First-principles data

WC predicts that a (311)-oriented Sr2Rh surface (Fm-3m, No. 225) (10.9 Å thick film) (remark: doubtful: the cells may differ in a second way, such as a distortion that only some of them made, so their differences needn't come from the stated change) has a density of states within about 0.2 eV of the Fermi energy of 0.696 states/eV per atom. MACE-MPA-0 (machine-learned potential) gives a neutral Al-on-Ti antisite in TiNbCo4Al2 (P-4m2) (32-atom cell, from the pure elements) an energy of formation of 0.12 eV. PBEsol gives the (311) surface of CaF2 (Fm-3m) (8.2 Å film) an ionization energy of 7.05 eV. Measurements on CaF2 (Fm-3m) find an ionisation energy of 11.96 eV (printed as work function, Fermi energy plus half the gap). HSE06 predicts that the neutral V_Ta defect in TaZn2Ga4 (I4/mmm, No. 139) (28-atom cell, chemical potentials of the pure elements) (remark: doubtful: it includes the strain energy of another functional's geometry) has an energy of formation of 0.84 eV. HISS+SOC predicts that a (100)-oriented ordered HgS0.6Se0.4 surface (C2, No. 5) (4.7 Å thick film) has an ionization energy of 6.70 eV. r2SCAN gives Ta4TiV3Fe4 (P2/m, No. 10) a volumetric mass density of 11.46 g cm⁻³, an average nearest-neighbor distance ⟨d_NN⟩ of 2.529 angstrom, a cell length a of 4.954 angstrom, a lattice parameter b of 5.048 angstrom, a lattice constant c of 6.653 angstrom and an interaxial angle β in the conventional cell of 90.00 °. rVV10 predicts that the neutral V_Te defect (site 3 of 8) in BiSb5SeTe8 (P1, No. 1) (30-atom cell, chemical potentials of the pure elements) has an energy of formation of 1.54 eV. PBEsol+D3(BJ) gives InSe3 (P1, No. 1) (remark: doubtful: it includes the strain energy of another functional's geometry) a formation enthalpy of -0.18 eV/atom. PBEsol predicts that TiVMo2O10 (P4) has a maximum site-projected spin moment of 0.765 μ_B. TASK predicts that Y4AsP2 (P21/m) has a density of states within about 0.4 eV of the Fermi energy of 0.448 states/eV per atom. r2SCAN+rVV10 predicts that Ti6N2O (P-31m, No. 162) has a density of states within about 0.4 eV of the Fermi energy of 0.660 states/eV per atom. HSE06@PBE predicts that a (010)-oriented Ga6PAs5 surface (Cm, No. 8) (6.0 Å thick film) has an ionization energy of 5.47 eV. WC predicts that Hf3Mn2Fe (P4/mmm, No. 123) has a net spin moment of 0.22 μ_B/atom. r2SCAN gives Zr4Rh4SbAs3 (P-43m, No. 215) a directionally averaged hole effective mass (harmonic mean) of 0.348 m0, a G_VRH of 64.91 GPa, an E_Hill of 171.0 GPa, a formation energy referenced to the F-43m phases of ZrRhSb and ZrRhAs of 18.12 meV/atom, a Voigt-Reuss-Hill Poisson ratio ν_VRH of 0.318 and a speed of sound (longitudinal, polycrystalline) of 5.484 km/s. HSE06 predicts that Pb5SnS3Se3 (Pmm2, No. 25) has a calculated largest energy gap near the Fermi level of 0.446 eV and a calculated highest occupied to lowest unoccupied eigenvalue gap of 0.446 eV. PBEsol predicts that Zn4SeTeS2 (Cm, No. 8) has a directionally averaged hole effective mass (harmonic mean) of 0.299 m0, a G_VRH of 28.50 GPa, an E_Hill of 74.65 GPa, a highest Γ-point phonon frequency of the simulation cell of 299.8 cm^-1, a formation energy referenced to the Cm phases of Zn4SeTe3 and Zn4SeS3 of 34.80 meV/atom and a Voigt-Reuss-Hill Poisson ratio ν_VRH of 0.310. MACE-MPA-0 (machine-learned potential) gives Ta3TeSe5 (Cm) (remark: doubtful: it includes the strain energy of another functional's geometry) a formation enthalpy of -0.73 eV/atom. r2SCAN+SOC predicts that the (110) surface of Ta2Se3 (P21/m) (8.9 Å film) has a calculated band gap E_g of 0.24 eV. HSE06 gives the Cd_Ag defect in Cs2AgNbS4 (P-1, No. 2) (1/4 substitution) a calculated largest energy gap near the Fermi level of 1.979 eV, a calculated highest occupied to lowest unoccupied eigenvalue gap of 1.119 eV, a net μ_spin per cell of 1 μ_B and a maximum site-projected spin moment of 0.587 μ_B. PBEsol predicts that Mg6ZnGa (P4/mmm) has a density of states within about 0.4 eV of the Fermi energy of 0.381 states/eV per atom. PBEsol predicts that the neutral Ba_i defect in Ba2NiO4 (I4/mmm, No. 139) (cell size N_atoms = 35) has a density of states within about 0.4 eV of the Fermi energy of 0.673 states/eV per atom. PBEsol predicts that TaPt (Pmma, No. 51) has a formation enthalpy of -0.67 eV/atom. r2SCAN gives WTi7Si5Ge3 (Pm, No. 6) a density of states within about 0.4 eV of the Fermi energy of 0.554 states/eV per atom. OFR2 predicts that HfPdCu (P4/mmm, No. 123) has a density of states within about 0.2 eV of the Fermi energy of 0.444 states/eV per atom. HSE06 predicts that a (100)-oriented PrSF surface (P4/nmm, No. 129) (5.8 Å thick film) has a net spin moment of 0.67 μ_B/atom. r2SCAN gives Ca substituting for Ti (3-fold site) in Ti4AlN3 (P63/mmc) (12.5% Ca) a cell length a of 3.013 angstrom, a lattice constant c of 24.13 angstrom, a mean dopant-site bond length (CN = 3) of 2.323 angstrom and an atomic volume change ΔΩ/Ω_0 of 5.350 %. PBEsol gives the Co_Ni defect in Ca4Ni (R-3m, No. 166) (1/7 substitution) a ΔE_sub of 0.94 eV. HSE06 gives the neutral He_i defect in SnGa2O4 (Ama2, No. 40) (cell size N_atoms = 42) a maximum host-atom displacement Δr_max of 0.146 angstrom. PBEsol+DMFT gives a (001)-oriented slab of Rh2Ni3 (approx. thickness: 13 Å, orientation: {110} (parent cubic basis), substitution: Pt for outermost Ni) a largest long-lived d-shell local moment in the paramagnetic state of 0.249 μ_B, a maximum instantaneous local moment of a d shell of 1.298 μ_B and a quasiparticle mass enhancement factor m*/m_b of 1.465. PET-OMat-S (machine-learned potential) gives the neutral Li_i defect in Ba2SrNBi (P4/mmm, No. 123) (30-atom cell, chemical potentials of the pure elements) an energy of formation of 0.76 eV. HISS predicts that a (100)-oriented Hf2N2Se surface (Immm, No. 71) (12.4 Å thick film) has an ionization energy of 4.47 eV. PBEsol gives the (100) surface of Ti2Nb5Mo (I4/mmm) (9.1 Å film) a surface energy γ of 2.23 J m⁻².